[DFT-LDA] InGaAlAs3 (Imm2): electron band mass = 0.04 m₀
[DFT-LDA] rock salt rubidium bromide, under 3 GPa pressure: electron band mass = 0.33 m₀
[DFT-LDA] Pb2SrCaTi4O12 (I4/mmm) (remark: doubtful): electron band mass = 0.58 m₀
[DFT (PBEsol)] Al5P2As2Sb (I-4m2) (remark: doubtful): electron band mass = 0.43 m₀
[revTPSS] CaPbZr2O6 (I-42m), on the lattice of SrPbZr2O6 (remark: doubtful): electron band mass = 0.49 m₀
[DFT (PBE)] PbFe2HfO6 (R3) (remark: doubtful): electron band mass = 7.86 m₀
[DFT (PBE)] Si2CO6 (C2): electron band mass = 0.53 m₀
[DFT (PBEsol)] Mg3Zn3Al4N8 (C2), +3% [010] uniaxial strain, lateral dimensions fixed: electron band mass = 0.21 m₀
[WC] ordered AlP0.5As0.5 (R3m): electron band mass = 0.32 m₀
[r2SCAN meta-GGA] Hf2SnS3Se3, sheet, -3% biaxial strain in its plane: electron band mass = 0.35 m₀
[PBEsol+D3(BJ)] ordered Ga0.625Al0.375Se (P3m1), -2% biaxial strain parallel to (0001): electron band mass = 0.54 m₀
[DFT (PBEsol)] Ca5As3H (P63/mcm), +1% biaxial strain in the (0001) plane: electron band mass = 0.92 m₀
[r2SCAN meta-GGA] cubic CaZrO3 (Pm-3m), at 1.5 GPa: electron band mass = 0.52 m₀
[r2SCAN+rVV10] GeSSe (P3m1): electron band mass = 0.35 m₀
[AM05] Mg2GeSnO6 (Cc), +1% biaxial strain parallel to (100): electron band mass = 0.36 m₀
[WC] octalithium plumbate (R-3), +1.6% axial strain in the [0001] direction: electron band mass = 0.61 m₀
[DFT (PBE)] SrPbZr2O6 (Pmm2), -2.4% axial strain in the [010] direction (remark: doubtful: the result may have an error that comes from the set-up or the analysis): electron band mass = 1.35 m₀
[DFT (PBE)] Ba2ZrTiO6 (P4/mmm): electron band mass = 0.64 m₀
[DFT (PBE)] beryllium carbide (Fm-3m), -0.75% axial strain in the [111] direction: electron band mass = 0.30 m₀
[DFT (PBE)] BaPbZr2O6 (P4/mmm), biaxially strained by +1% in the (001) plane, cell otherwise fixed (remark: doubtful): electron band mass = 0.48 m₀
[PBE+D3(BJ)] AgH4GaO4 (P2/m), under 3 GPa pressure (remark: doubtful: the differences between the cells may be largely numerical noise or rounding): electron band mass = 0.36 m₀
[r2SCAN meta-GGA] YGa2BN4 (P3m1): electron band mass = 0.24 m₀
[DFT (PBE)] GaAl3P3As (Cm) (remark: doubtful): electron band mass = 0.34 m₀
[WC] cubic aluminium phosphide, +1.6% biaxial strain parallel to (111): electron band mass = 0.33 m₀
[DFT (PBE)] BaSrHfZrO6 (Pmmm), shear strain of +2.25% between the [001] and [010] directions (remark: doubtful: the cells may differ in a second way, such as a distortion that only some of them made, so their differences needn't come from the stated change): electron band mass = 0.48 m₀
[optB88-vdW] tetragonal AIS (remark: doubtful: the gap is so narrow that the bands may be inverted): electron band mass = 0.07 m₀
[DFT (PBEsol)] TaNbO5 (P2/m), -1.5% biaxial strain in the (100) plane (remark: doubtful): electron band mass = 0.70 m₀
[vdW-DF] Mg3CdF8 (Cmmm): electron band mass = 0.58 m₀
[RPBE] HgC2Se2 (Pc) (remark: doubtful): electron band mass = 0.80 m₀
[r2SCAN meta-GGA] indium(III) phosphide: electron band mass = 0.07 m₀ [expt.: electron mass 0.08 m_e (zincblende, 298 K)]
[r2SCAN meta-GGA] ScYAl2O6 (P4/mmm): electron band mass = 0.74 m₀
[DFT (PBEsol)] ordered Cd0.75Zn0.25S (Cm), +2.4% axial strain in the [100] direction: electron band mass = 0.13 m₀